Relaxed structures from a DFT study of the reaction F* + H* → HF(g) (recombinative desorption) at two top atoms that face each other across a trough (Si-F and Si-H) on otherwise H-covered Si(110)

They can include metastable forms and reference structures, such as a clean host or a free molecule. Learned potentials proposed many of the starting structures, and made any amorphous part.

A slab (FH23Si60), relaxed in r2SCAN+rVV10 with the first 24 atoms held:
84
Lattice="11.5311 0 0 0 10.8716 0 0 0 25" pbc="T T F"
H 0 0.499 6
H 3.844 0.499 6
H 7.687 0.499 6
H 1.922 3.578 6
H 5.766 3.578 6
H 9.609 3.578 6
H 0 5.934 6
H 3.844 5.934 6
H 7.687 5.934 6
H 1.922 9.014 6
H 5.766 9.014 6
H 9.609 9.014 6
Si 0 1.359 7.217
Si 3.844 1.359 7.217
Si 7.687 1.359 7.217
Si 1.922 2.718 7.217
Si 5.766 2.718 7.217
Si 9.609 2.718 7.217
Si 0 6.795 7.217
Si 3.844 6.795 7.217
Si 7.687 6.795 7.217
Si 1.922 8.154 7.217
Si 5.766 8.154 7.217
Si 9.609 8.154 7.217
Si 0 -0.001 9.13
Si 1.921 4.078 9.13
Si 5.765 4.079 9.128
Si 9.609 4.078 9.13
Si 0 5.436 9.13
Si 3.843 5.436 9.13
Si 7.688 5.436 9.13
Si 1.921 9.513 9.13
Si 5.765 9.513 9.13
Si 9.61 9.513 9.13
Si 3.843 10.87 9.129
Si 7.687 10.87 9.129
Si -0.001 1.359 11.048
Si 3.842 1.359 11.046
Si 7.688 1.359 11.046
Si 1.921 2.718 11.049
Si 5.765 2.713 11.041
Si 9.609 2.718 11.049
Si -0.001 6.795 11.049
Si 3.842 6.795 11.05
Si 7.687 6.795 11.049
Si 1.921 8.154 11.049
Si 5.765 8.153 11.049
Si 9.609 8.154 11.049
Si -0.001 0.002 12.969
Si 3.846 -0.001 12.964
Si 7.684 -0.001 12.964
Si 1.921 4.076 12.969
Si 5.765 4.08 12.956
Si 9.608 4.076 12.969
Si -0.001 5.436 12.97
Si 3.841 5.437 12.97
Si 7.688 5.438 12.97
Si 1.92 9.514 12.969
Si 5.765 9.509 12.972
Si 9.609 9.513 12.969
Si -0.001 1.367 14.881
Si 3.837 1.363 14.881
Si 7.692 1.363 14.881
Si 1.919 2.711 14.882
Si 5.764 2.7 14.858
Si 9.61 2.712 14.882
Si -0.001 6.806 14.879
Si 3.842 6.801 14.884
Si 7.687 6.8 14.884
Si 1.923 8.146 14.878
Si 5.765 8.142 14.883
Si 9.607 8.146 14.879
H 3.846 0.486 16.092
H 7.684 0.487 16.092
H 11.53 0.492 16.092
H 1.919 3.584 16.094
H 9.61 3.585 16.094
H -0.001 5.932 16.092
H 3.837 5.925 16.094
H 7.692 5.924 16.093
H 1.92 9.022 16.09
H 5.765 9.019 16.093
H 9.609 9.022 16.09
F 5.764 3.658 16.164
